Br3Cu2HgI (P1) by r²SCAN → cell parameter a 5.970 Å, b 5.971 Å, unit-cell edge length c 7.011 Å
Cd2SnSiO6 (R3) by r²SCAN → cell parameter a 5.211 Å, unit-cell edge length c 14.82 Å
Mg2ZnGa9 (P4/mmm), Cd substituting for Ga (site 3 of 4), 1 in 18 by r²SCAN → cell parameter a 4.160 Å, unit-cell edge length c 12.29 Å, doped-site bond distance d_avg, averaged over the 12 nearest neighbours 2.978 Å, lattice volume change on a per-atom basis 1.282 %
CHf3N6Zr4 (P1) by r²SCAN → cell parameter a 3.233 Å, b 5.614 Å, unit-cell edge length c 9.722 Å
Ta2W3 (P4/mmm), V substituting for W (site 3 of 4), 1 in 24 by r²SCAN → cell parameter a 3.208 Å, unit-cell edge length c 16.07 Å, doped-site bond distance d_avg, averaged over the 14 nearest neighbours 2.945 Å, lattice volume change on a per-atom basis -0.325 %
Al3Ga3In2N8 (R3m), As_N (site 1 of 8), 12.5% As-doped by r²SCAN → cell parameter a 3.054 Å, unit-cell edge length c 64.64 Å, doped-site bond distance d_avg, averaged over the 6 nearest neighbours 2.719 Å, lattice volume change on a per-atom basis 11.55 %
Ag3AlCa2Sn4 (P-4m2) by r²SCAN → cell parameter a 4.422 Å, unit-cell edge length c 12.33 Å
lanthanum niobate (LaNbO4) (I41/a), Ge_Nb, 1 in every 8 substituted by r²SCAN → cell parameter a 5.389 Å, unit-cell edge length c 11.65 Å, doped-site bond distance d_avg, averaged over the 4 nearest neighbours 1.778 Å, lattice volume change on a per-atom basis -0.459 %
As2Co2CuO8 (P-1) by HSE → cell parameter a 5.068 Å, b 5.343 Å, unit-cell edge length c 6.716 Å, density 4.794 g cm⁻³, mean nearest-neighbor separation 1.747 Å, shortest interatomic distance 1.660 Å
Al2N3Sc (Cm), Y_Sc (site 2 of 2), 1 in every 6 substituted by GGA-PBEsol → cell parameter a 11.71 Å, b 3.252 Å, unit-cell edge length c 7.650 Å, doped-site bond distance d_avg, averaged over the 4 nearest neighbours 2.169 Å, lattice volume change on a per-atom basis 1.557 %
Ga6HfSc (P4/mmm) by r²SCAN → cell parameter a 4.069 Å, unit-cell edge length c 8.121 Å
NbV2 (Fd-3m) by r²SCAN → cell parameter a 7.126 Å
AgAlCu2S4 (I-42m) by r²SCAN → cell parameter a 5.432 Å, unit-cell edge length c 10.38 Å
Al4BaPt4 (I4/m) by r²SCAN → cell parameter a 8.794 Å, unit-cell edge length c 4.599 Å, density 9.577 g cm⁻³, mean nearest-neighbor separation 2.566 Å, shortest interatomic distance 2.476 Å
Cr3Si-type Mo3Pt, Mn_Mo, 1 in every 24 substituted by r²SCAN → cell parameter a 4.980 Å, doped-site bond distance d_avg, averaged over the 14 nearest neighbours 2.883 Å, lattice volume change on a per-atom basis -0.289 %
W4Rh5Zn (P4/mmm) by r²SCAN → cell parameter a 2.758 Å, unit-cell edge length c 18.89 Å
Ir2P2Sr (P32) by r²SCAN → cell parameter a 6.730 Å, unit-cell edge length c 7.108 Å
γ-titanium aluminide, As_Al, 12.5% As-doped by r²SCAN → cell parameter a 2.815 Å, unit-cell edge length c 4.014 Å, doped-site bond distance d_avg, averaged over the 12 nearest neighbours 2.824 Å, lattice volume change on a per-atom basis -0.928 %
cassiterite (tin dioxide), Ca_Sn, 1 in every 8 substituted by r²SCAN → cell parameter a 4.819 Å, unit-cell edge length c 3.254 Å, doped-site bond distance d_avg, averaged over the 6 nearest neighbours 2.249 Å, lattice volume change on a per-atom basis 3.713 %
Ni4RuTa (F-43m), Rh_Ru, 1 in every 4 substituted by r²SCAN → cell parameter a 6.599 Å, doped-site bond distance d_avg, averaged over the 16 nearest neighbours 2.769 Å, lattice volume change on a per-atom basis 0.000 %
teepleite (BClH4Na2O4) by r²SCAN → cell parameter a 7.222 Å, unit-cell edge length c 4.799 Å; vs measured: a = 7.26, c = 4.85 Å (teepleite)
Al4Au3PdY2 (P-4m2), Pt_Pd, 1 in every 4 substituted by r²SCAN → cell parameter a 4.285 Å, unit-cell edge length c 10.44 Å, doped-site bond distance d_avg, averaged over the 4 nearest neighbours 2.499 Å, lattice volume change on a per-atom basis 0.010 %
C7NbZr6 (R-3m), Hf_Zr (site 1 of 3), 1 in every 18 substituted by GGA-PBEsol → cell parameter a 3.275 Å, unit-cell edge length c 56.22 Å, doped-site bond distance d_avg, averaged over the 6 nearest neighbours 2.312 Å, lattice volume change on a per-atom basis -0.184 %
NiAs-type titanium monoselenide (P63/mmc) by r²SCAN → cell parameter a 3.428 Å, unit-cell edge length c 6.743 Å, density 6.139 g cm⁻³, mean nearest-neighbor separation 2.600 Å, shortest interatomic distance 2.600 Å; vs measured: a = 3.57 Å (hP4)